Calculated properties

At the RPBE + harmonic transition-state theory on rescaled r²SCAN geometries and vibrations level, Ar interstitial migration in molybdenum mononitride in Pnma (parallel to [010], the direction of highest diffusivity, at equilibrium Ar replaces one N and pushes it off its site) (remark: not checked against measurements; the small cell strains the interstitial, raising its energy; the barrier along one axis is at rougher settings; one hop wasn't confirmed by a DFT saddle, so a barrier may be higher; most of the impurity would be trapped at vacancies, so a measured diffusivity would be lower) shows a base-10 logarithm of the diffusivity D (m²/s) at 100 °C of -33.9, a base-10 logarithm of the diffusivity D (m²/s) at 400 °C of -22.2, a base-10 logarithm of the diffusivity D (m²/s) at 800 °C of -16.7, an activation energy for diffusion from the Arrhenius slope at 400 °C of 1.96 eV and a log10 of the diffusion pre-exponential factor D_0 (m²/s) at 400 °C of -7.5.

At the r²SCAN + harmonic transition-state theory level, P interstitial migration in titanium disilicide in Cmcm (parallel to [001], the direction of highest diffusivity, at equilibrium P replaces one Si and pushes it off its site) (remark: not checked against measurements; the lowest interstitial has a host atom off its site, which may take a high barrier to reach; in the undisturbed crystal it would dissolve less, bind to vacancies more strongly and perhaps move faster; one saddle of the network is mostly a move of host atoms, with an assumed prefactor; a lower path may have been missed; most of the impurity would be trapped at vacancies, so a measured diffusivity would be lower; reaching this path from the most stable site may cost more) shows a base-10 logarithm of the diffusivity D (m²/s) at 100 °C of -18.9, a base-10 logarithm of the diffusivity D (m²/s) at 400 °C of -13.7, a base-10 logarithm of the diffusivity D (m²/s) at 800 °C of -11.4, an activation energy for diffusion from the Arrhenius slope at 400 °C of 0.85 eV and a log10 of the diffusion pre-exponential factor D_0 (m²/s) at 400 °C of -7.4.

According to PBEsol + harmonic transition-state theory on rescaled r²SCAN geometries and vibrations, an extra N atom in amorphous W64B20N16 (mean over cells, no tunneling) (remark: not checked against measurements; a site's energy may be too low, if the glass itself settled; a most stable site has a host atom moved to another place, and a lower one may have been missed; a cell of the glass isn't fully settled; the settled glass's own saddles weren't calculated, which makes the barrier unsure; exchange with the host's own atoms wasn't searched, and may be easier; for H in metallic glasses such barriers are mostly above the measured ones; a learned potential made the glass; may be off by several orders of magnitude) has a lg(D/(m²·s⁻¹)) at 25 °C of -48.3, a lg(D/(m²·s⁻¹)) at 100 °C of -40.0 and a lg(D/(m²·s⁻¹)) at 400 °C of -25.1.

At the r²SCAN + harmonic transition-state theory level, B migration by the interstitial mechanism in Ti2AlN in P63/mmc (in the slowest direction, along [001]) (remark: not checked against measurements) shows a base-10 logarithm of the diffusivity D (m²/s) at 100 °C of -74.0, a base-10 logarithm of the diffusivity D (m²/s) at 400 °C of -43.4, a base-10 logarithm of the diffusivity D (m²/s) at 800 °C of -29.3, an activation energy for diffusion from the Arrhenius slope at 400 °C of 5.07 eV and a log10 of the diffusion pre-exponential factor D_0 (m²/s) at 400 °C of -5.5.

At the r²SCAN+rVV10 + harmonic transition-state theory on rescaled r²SCAN geometries and vibrations level, F interstitial migration in tungsten disilicide in I4/mmm (along the fastest diffusion direction, in the (001) plane) (remark: not checked against measurements; most of the impurity would be trapped at vacancies, so a measured diffusivity would be lower) shows a base-10 logarithm of the diffusivity D (m²/s) at 100 °C of -11.9, a base-10 logarithm of the diffusivity D (m²/s) at 400 °C of -9.7, a base-10 logarithm of the diffusivity D (m²/s) at 800 °C of -8.6, an activation energy for diffusion from the Arrhenius slope at 400 °C of 0.38 eV and a log10 of the diffusion pre-exponential factor D_0 (m²/s) at 400 °C of -6.8.

At the r²SCAN + harmonic transition-state theory level, a single N atom inserted into amorphous Ru72B28 (averaged over structural models, excluding tunneling) (remark: not checked against measurements; a most stable site has a host atom moved to another place, and a lower one may have been missed; an unconverged hop may be higher; for H in metallic glasses such barriers are mostly above the measured ones; a learned potential made the glass; may be off by several orders of magnitude) shows a lg(D/(m²·s⁻¹)) at 25 °C of -35.0, a lg(D/(m²·s⁻¹)) at 100 °C of -29.3 and a lg(D/(m²·s⁻¹)) at 400 °C of -19.2.

According to PBEsol + harmonic transition-state theory on rescaled r²SCAN geometries and vibrations, a single H atom inserted into amorphous Ta50C25N25 (averaged over structural models, excluding tunneling) (remark: not checked against measurements; the chain of hops may not join up in DFT; a cell of the glass isn't fully settled; the settled glass's own saddles weren't calculated, which makes the barrier unsure; for H in metallic glasses such barriers are mostly above the measured ones; a learned potential made the glass; may be off by several orders of magnitude) has a lg(D/(m²·s⁻¹)) at 25 °C of -31.5, a lg(D/(m²·s⁻¹)) at 100 °C of -26.4 and a lg(D/(m²·s⁻¹)) at 400 °C of -17.4.

At the r²SCAN + harmonic transition-state theory level, a single F atom inserted into amorphous W36Si14N50 (averaged over structural models, excluding tunneling) (remark: not checked against measurements; the glass itself settled at a site, which makes this unsure; a most stable site has a host atom moved to another place, and a lower one may have been missed; a cell of the glass isn't fully settled; the settled glass's own saddles weren't calculated, which makes the barrier unsure; an unconverged hop may be higher; for H in metallic glasses such barriers are mostly above the measured ones; a learned potential made the glass; may be off by several orders of magnitude) shows a lg(D/(m²·s⁻¹)) at 25 °C of -69.5, a lg(D/(m²·s⁻¹)) at 100 °C of -56.9 and a lg(D/(m²·s⁻¹)) at 400 °C of -34.6.

At the r²SCAN+rVV10 + harmonic transition-state theory on rescaled r²SCAN geometries and vibrations level, S interstitial migration in tungsten carbide in P-6m2 (kick-out configuration with S in place of C at the energy minimum, transport in the fastest direction, lying within the (001) plane) (remark: not checked against measurements; the small cell strains the saddle, raising its energy; a lower path may have been missed; most of the impurity would be trapped at vacancies, so a measured diffusivity would be lower) shows a base-10 logarithm of the diffusivity D (m²/s) at 100 °C of -63.9, a base-10 logarithm of the diffusivity D (m²/s) at 400 °C of -38.5, a base-10 logarithm of the diffusivity D (m²/s) at 800 °C of -26.7, an activation energy for diffusion from the Arrhenius slope at 400 °C of 4.22 eV and a log10 of the diffusion pre-exponential factor D_0 (m²/s) at 400 °C of -6.9.

According to r²SCAN + harmonic transition-state theory, He migration by the interstitial mechanism in TiAlN2 in I41/amd (in the fastest direction, along [001]) (remark: not checked against measurements; most of the impurity would be trapped at vacancies, so a measured diffusivity would be lower) has a base-10 logarithm of the diffusivity D (m²/s) at 100 °C of -9.9, a base-10 logarithm of the diffusivity D (m²/s) at 400 °C of -8.5, a base-10 logarithm of the diffusivity D (m²/s) at 800 °C of -7.8, an activation energy for diffusion from the Arrhenius slope at 400 °C of 0.24 eV and a log10 of the diffusion pre-exponential factor D_0 (m²/s) at 400 °C of -6.7.

According to PBEsol + harmonic transition-state theory on rescaled r²SCAN geometries and vibrations, O interstitial migration in molybdenum disilicide in I4/mmm (slowest direction, parallel to [001]) (remark: not checked against measurements) has a base-10 logarithm of the diffusivity D (m²/s) at 100 °C of -19.6, a base-10 logarithm of the diffusivity D (m²/s) at 400 °C of -13.5, a base-10 logarithm of the diffusivity D (m²/s) at 800 °C of -10.7, an activation energy for diffusion from the Arrhenius slope at 400 °C of 1.01 eV and a log10 of the diffusion pre-exponential factor D_0 (m²/s) at 400 °C of -5.9.

At the RPBE + harmonic transition-state theory on rescaled r²SCAN geometries and vibrations level, a single B atom inserted into amorphous Ta36Si14N50 (averaged over structural models, excluding tunneling) (remark: not checked against measurements; the glass itself settled at a site, which makes this unsure; the glass itself settled at a saddle, which makes this unsure; a most stable site has a host atom moved to another place, and a lower one may have been missed; for H in metallic glasses such barriers are mostly above the measured ones; a learned potential made the glass; may be off by several orders of magnitude) shows a lg(D/(m²·s⁻¹)) at 25 °C of -49.6, a lg(D/(m²·s⁻¹)) at 100 °C of -41.0 and a lg(D/(m²·s⁻¹)) at 400 °C of -25.7.

According to PBEsol + harmonic transition-state theory on rescaled r²SCAN geometries and vibrations, O migration by the interstitial mechanism in NbSi2 in P6222 (in the fastest direction, within the (001) plane) (remark: not checked against measurements; reaching this path from the most stable site may cost more) has a base-10 logarithm of the diffusivity D (m²/s) at 100 °C of -12.9, a base-10 logarithm of the diffusivity D (m²/s) at 400 °C of -10.4, a base-10 logarithm of the diffusivity D (m²/s) at 800 °C of -9.0, an activation energy for diffusion from the Arrhenius slope at 400 °C of 0.45 eV and a log10 of the diffusion pre-exponential factor D_0 (m²/s) at 400 °C of -7.0.

According to RPBE + harmonic transition-state theory on rescaled r²SCAN geometries and vibrations, C interstitial migration in zirconium disilicide in Cmcm (parallel to [001], where diffusion is fastest) (remark: not checked against measurements; the barrier within one plane is at rougher settings; the barrier for three-dimensional diffusion is at rougher settings; one hop wasn't confirmed by a DFT saddle, so a barrier may be higher; most of the impurity would be trapped at vacancies, so a measured diffusivity would be lower) has a base-10 logarithm of the diffusivity D (m²/s) at 100 °C of -20.7, a base-10 logarithm of the diffusivity D (m²/s) at 400 °C of -14.1, a base-10 logarithm of the diffusivity D (m²/s) at 800 °C of -11.1, an activation energy for diffusion from the Arrhenius slope at 400 °C of 1.08 eV and a log10 of the diffusion pre-exponential factor D_0 (m²/s) at 400 °C of -6.0.

At the PBEsol + harmonic transition-state theory on rescaled r²SCAN geometries and vibrations level, N migration by the interstitial mechanism in W2C in P-31m (at rest N takes a site of C and pushes that atom out, in the slowest direction, along [001]) (remark: not checked against measurements; the lowest interstitial has a host atom off its site, which may take a high barrier to reach; in the undisturbed crystal it would dissolve less, bind to vacancies more strongly and perhaps move faster; one saddle of the network is mostly a move of host atoms, with an assumed prefactor; most of the impurity would be trapped at vacancies, so a measured diffusivity would be lower; reaching this path from the most stable site may cost more) shows a base-10 logarithm of the diffusivity D (m²/s) at 100 °C of -36.3, a base-10 logarithm of the diffusivity D (m²/s) at 400 °C of -23.3, a base-10 logarithm of the diffusivity D (m²/s) at 800 °C of -17.3, an activation energy for diffusion from the Arrhenius slope at 400 °C of 2.15 eV and a log10 of the diffusion pre-exponential factor D_0 (m²/s) at 400 °C of -7.2.

According to PBEsol + harmonic transition-state theory on rescaled RPBE geometries and vibrations, S migration by the interstitial mechanism in Ni in Fm-3m (ferromagnetic) (remark: not checked against measurements; most of the impurity would be trapped at vacancies, so a measured diffusivity would be lower) has a base-10 logarithm of the diffusivity D (m²/s) at 100 °C of -21.1, a base-10 logarithm of the diffusivity D (m²/s) at 400 °C of -14.1, a base-10 logarithm of the diffusivity D (m²/s) at 800 °C of -10.8, an activation energy for diffusion from the Arrhenius slope at 400 °C of 1.17 eV and a log10 of the diffusion pre-exponential factor D_0 (m²/s) at 400 °C of -5.3.

According to r²SCAN + harmonic transition-state theory, Ar interstitial migration in titanium trialuminide in I4/mmm (ground state Ar_Al with the Al atom pushed out, slow axis [001]) (remark: not checked against measurements; the lowest interstitial has a host atom off its site, which may take a high barrier to reach; in the undisturbed crystal it would dissolve less, bind to vacancies much more strongly and perhaps move faster; one saddle of the network is mostly a move of host atoms, with an assumed prefactor; most of the impurity would be trapped at vacancies, so a measured diffusivity would be lower; reaching this path from the most stable site may cost more) has a base-10 logarithm of the diffusivity D (m²/s) at 100 °C of -32.7, a base-10 logarithm of the diffusivity D (m²/s) at 400 °C of -21.2, a base-10 logarithm of the diffusivity D (m²/s) at 800 °C of -15.9, an activation energy for diffusion from the Arrhenius slope at 400 °C of 1.91 eV and a log10 of the diffusion pre-exponential factor D_0 (m²/s) at 400 °C of -6.9.

At the r²SCAN + harmonic transition-state theory level, an extra F atom in amorphous TiN (mean over cells, no tunneling) (remark: not checked against measurements; the glass itself settled at a site, which makes this unsure; a most stable site has a host atom moved to another place, and a lower one may have been missed; a cell of the glass isn't fully settled; the settled glass's own saddles weren't calculated, which makes the barrier unsure; for H in metallic glasses such barriers are mostly above the measured ones; a learned potential made the glass; may be off by several orders of magnitude) shows a lg(D/(m²·s⁻¹)) at 25 °C of -64.5, a lg(D/(m²·s⁻¹)) at 100 °C of -52.9 and a lg(D/(m²·s⁻¹)) at 400 °C of -32.4.

At the r²SCAN+rVV10 + harmonic transition-state theory on rescaled r²SCAN geometries and vibrations level, Br migration by the interstitial mechanism in Ni2Al3 in P-3m1 (at rest Br takes a site of Ni and pushes that atom out, in the fastest direction, within the (001) plane) (remark: not checked against measurements; the lowest interstitial has a host atom off its site, which may take a high barrier to reach; one saddle of the network is mostly a move of host atoms, with an assumed prefactor; most of the impurity would be trapped at vacancies, so a measured diffusivity would be lower; reaching this path from the most stable site may cost more) shows a base-10 logarithm of the diffusivity D (m²/s) at 100 °C of -20.6, a base-10 logarithm of the diffusivity D (m²/s) at 400 °C of -14.7, a base-10 logarithm of the diffusivity D (m²/s) at 800 °C of -11.9, an activation energy for diffusion from the Arrhenius slope at 400 °C of 0.99 eV and a log10 of the diffusion pre-exponential factor D_0 (m²/s) at 400 °C of -7.2.

At the r²SCAN+rVV10 + harmonic transition-state theory on rescaled r²SCAN geometries and vibrations level, Cl migration by the interstitial mechanism in Nb2N in P-31m (at rest Cl takes a site of N and pushes that atom out, in the fastest direction, within the (001) plane) (remark: not checked against measurements; the lowest interstitial has a host atom off its site, which may take a high barrier to reach; in the undisturbed crystal it would dissolve less, bind to vacancies more strongly and perhaps move faster; the small cell strains the saddle, raising its energy; most of the impurity would be trapped at vacancies, so a measured diffusivity would be lower; reaching this path from the most stable site may cost more) shows a base-10 logarithm of the diffusivity D (m²/s) at 100 °C of -20.3, a base-10 logarithm of the diffusivity D (m²/s) at 400 °C of -14.5, a base-10 logarithm of the diffusivity D (m²/s) at 800 °C of -11.9, an activation energy for diffusion from the Arrhenius slope at 400 °C of 0.96 eV and a log10 of the diffusion pre-exponential factor D_0 (m²/s) at 400 °C of -7.3.

At the r²SCAN + harmonic transition-state theory level, I interstitial migration in platinum in Fm-3m (the diffusing iodine pushes a host platinum atom off its site and takes its place along the way) (remark: not checked against measurements; run without spin, though r2SCAN would give the crystal moments; the small cell strains the interstitial, raising its energy; the small cell strains the saddle, raising its energy; one saddle of the network is mostly a move of host atoms, with an assumed prefactor; most of the impurity would be trapped at vacancies, so a measured diffusivity would be lower) shows a base-10 logarithm of the diffusivity D (m²/s) at 100 °C of -12.9, a base-10 logarithm of the diffusivity D (m²/s) at 400 °C of -9.9, a base-10 logarithm of the diffusivity D (m²/s) at 800 °C of -8.6, an activation energy for diffusion from the Arrhenius slope at 400 °C of 0.49 eV and a log10 of the diffusion pre-exponential factor D_0 (m²/s) at 400 °C of -6.2.

According to r²SCAN+rVV10 + harmonic transition-state theory on rescaled r²SCAN geometries and vibrations, Cl interstitial migration in iridium oxide in P42/mnm (parallel to [001], the direction of highest diffusivity, at equilibrium Cl replaces one O and pushes it off its site) (remark: not checked against measurements; one saddle of the network is mostly a move of host atoms, with an assumed prefactor; an unconverged hop may be higher; a lower path may have been missed; most of the impurity would be trapped at vacancies, so a measured diffusivity would be lower; reaching this path from the most stable site may cost more) has a base-10 logarithm of the diffusivity D (m²/s) at 100 °C of -13.9, a base-10 logarithm of the diffusivity D (m²/s) at 400 °C of -11.1, a base-10 logarithm of the diffusivity D (m²/s) at 800 °C of -9.8, an activation energy for diffusion from the Arrhenius slope at 400 °C of 0.46 eV and a log10 of the diffusion pre-exponential factor D_0 (m²/s) at 400 °C of -7.6.

At the RPBE + harmonic transition-state theory on rescaled r²SCAN geometries and vibrations level, S interstitial migration in tantalum nitride in P-62m (ground state S_N with the N atom pushed out, slow direction lying in (001)) (remark: not checked against measurements; the small cell strains the interstitial, raising its energy; the small cell strains the saddle, raising its energy; one saddle of the network is mostly a move of host atoms, with an assumed prefactor; a lower path may have been missed; most of the impurity would be trapped at vacancies, so a measured diffusivity would be lower) shows a base-10 logarithm of the diffusivity D (m²/s) at 100 °C of -71.5, a base-10 logarithm of the diffusivity D (m²/s) at 400 °C of -42.5, a base-10 logarithm of the diffusivity D (m²/s) at 800 °C of -29.1, an activation energy for diffusion from the Arrhenius slope at 400 °C of 4.81 eV and a log10 of the diffusion pre-exponential factor D_0 (m²/s) at 400 °C of -6.5.

At the r²SCAN + harmonic transition-state theory level, a single O atom inserted into amorphous Ru80P20 (averaged over structural models, excluding tunneling) (remark: not checked against measurements; a most stable site has a host atom moved to another place, and a lower one may have been missed; for H in metallic glasses such barriers are mostly above the measured ones; a learned potential made the glass; may be off by several orders of magnitude) shows a lg(D/(m²·s⁻¹)) at 25 °C of -31.5, a lg(D/(m²·s⁻¹)) at 100 °C of -26.5 and a lg(D/(m²·s⁻¹)) at 400 °C of -17.7.

At the r²SCAN + harmonic transition-state theory level, C interstitial migration in titanium diboride in P6/mmm (along the fastest diffusion direction, in the (001) plane) (remark: not checked against measurements; one hop wasn't confirmed by a DFT saddle, so a barrier may be higher; most of the impurity would be trapped at vacancies, so a measured diffusivity would be lower; reaching this path from the most stable site may cost more) shows a base-10 logarithm of the diffusivity D (m²/s) at 100 °C of -9.1, a base-10 logarithm of the diffusivity D (m²/s) at 400 °C of -8.4, a base-10 logarithm of the diffusivity D (m²/s) at 800 °C of -8.1, an activation energy for diffusion from the Arrhenius slope at 400 °C of 0.10 eV and a log10 of the diffusion pre-exponential factor D_0 (m²/s) at 400 °C of -7.6.

According to r²SCAN + harmonic transition-state theory, P interstitial migration in iridium monosilicide in Pnma (ground state P_Si with the Si atom pushed out, slow axis [001]) (remark: not checked against measurements; the lowest interstitial has a host atom off its site, which may take a high barrier to reach; in the undisturbed crystal it would dissolve less, bind to vacancies more strongly and perhaps move faster; one saddle of the network is mostly a move of host atoms, with an assumed prefactor; one hop wasn't confirmed by a DFT saddle, so a barrier may be higher; most of the impurity would be trapped at vacancies, so a measured diffusivity would be lower) has a base-10 logarithm of the diffusivity D (m²/s) at 100 °C of -29.7, a base-10 logarithm of the diffusivity D (m²/s) at 400 °C of -19.4, a base-10 logarithm of the diffusivity D (m²/s) at 800 °C of -14.7, an activation energy for diffusion from the Arrhenius slope at 400 °C of 1.70 eV and a log10 of the diffusion pre-exponential factor D_0 (m²/s) at 400 °C of -6.7.

At the r²SCAN + harmonic transition-state theory level, a single S atom inserted into amorphous Ta2N (averaged over structural models, excluding tunneling) (remark: not checked against measurements; a most stable site has a host atom moved to another place, and a lower one may have been missed; an unconverged hop may be higher; mostly host atoms move at a saddle, so the prefactor is poor; for H in metallic glasses such barriers are mostly above the measured ones; a learned potential made the glass; may be off by several orders of magnitude) shows a lg(D/(m²·s⁻¹)) at 25 °C of -72.8, a lg(D/(m²·s⁻¹)) at 100 °C of -59.6 and a lg(D/(m²·s⁻¹)) at 400 °C of -36.0.

At the r²SCAN + harmonic transition-state theory level, P interstitial migration in aluminum in Fm-3m (remark: not checked against measurements; the barrier differs much at the rougher settings that chose the path; most of the impurity would be trapped at vacancies, so a measured diffusivity would be lower) shows a base-10 logarithm of the diffusivity D (m²/s) at 100 °C of -10.7, a base-10 logarithm of the diffusivity D (m²/s) at 400 °C of -9.4, a base-10 logarithm of the diffusivity D (m²/s) at 800 °C of -8.8, an activation energy for diffusion from the Arrhenius slope at 400 °C of 0.22 eV and a log10 of the diffusion pre-exponential factor D_0 (m²/s) at 400 °C of -7.7.

According to RPBE + harmonic transition-state theory on rescaled r²SCAN geometries and vibrations, O interstitial migration in niobium diboride in P6/mmm (along the fastest diffusion direction, in the (001) plane) (remark: not checked against measurements; the real crystal is probably full of vacancies, unlike this ideal one; most of the impurity would be trapped at vacancies, so a measured diffusivity would be lower) has a base-10 logarithm of the diffusivity D (m²/s) at 100 °C of -18.7, a base-10 logarithm of the diffusivity D (m²/s) at 400 °C of -13.4, a base-10 logarithm of the diffusivity D (m²/s) at 800 °C of -11.0, an activation energy for diffusion from the Arrhenius slope at 400 °C of 0.88 eV and a log10 of the diffusion pre-exponential factor D_0 (m²/s) at 400 °C of -6.9.

According to r²SCAN + harmonic transition-state theory, O interstitial migration in nickel monosilicide in Pnma (slowest direction, parallel to [100]) (remark: not checked against measurements) has a base-10 logarithm of the diffusivity D (m²/s) at 100 °C of -18.7, a base-10 logarithm of the diffusivity D (m²/s) at 400 °C of -13.2, a base-10 logarithm of the diffusivity D (m²/s) at 800 °C of -10.7, an activation energy for diffusion from the Arrhenius slope at 400 °C of 0.90 eV and a log10 of the diffusion pre-exponential factor D_0 (m²/s) at 400 °C of -6.4.

At the r²SCAN + harmonic transition-state theory level, Ar interstitial migration in AlTi2C in P63/mmc (Ar onto Al site with Al pushed out, fastest direction in the (001) plane) (remark: not checked against measurements; one hop wasn't confirmed by a DFT saddle, so a barrier may be higher; a lower path may have been missed; most of the impurity would be trapped at vacancies, so a measured diffusivity would be lower) shows a base-10 logarithm of the diffusivity D (m²/s) at 100 °C of -14.2, a base-10 logarithm of the diffusivity D (m²/s) at 400 °C of -10.6, a base-10 logarithm of the diffusivity D (m²/s) at 800 °C of -8.9, an activation energy for diffusion from the Arrhenius slope at 400 °C of 0.61 eV and a log10 of the diffusion pre-exponential factor D_0 (m²/s) at 400 °C of -6.0.

At the RPBE + harmonic transition-state theory on rescaled r²SCAN geometries and vibrations level, C migration by the interstitial mechanism in TaB2 in P6/mmm (in the fastest direction, within the (001) plane) (remark: not checked against measurements; the real crystal is probably full of vacancies, unlike this ideal one; most of the impurity would be trapped at vacancies, so a measured diffusivity would be lower) shows a base-10 logarithm of the diffusivity D (m²/s) at 100 °C of -14.8, a base-10 logarithm of the diffusivity D (m²/s) at 400 °C of -11.2, a base-10 logarithm of the diffusivity D (m²/s) at 800 °C of -9.6, an activation energy for diffusion from the Arrhenius slope at 400 °C of 0.59 eV and a log10 of the diffusion pre-exponential factor D_0 (m²/s) at 400 °C of -6.9.